DFT results

We ran r2SCAN+rVV10 on a (110)-oriented thortveitite-type Mg2As2O7 surface (C2/m) (t_film = 5.1 Å) and found that its valence band maximum below the vacuum level is 8.05 eV.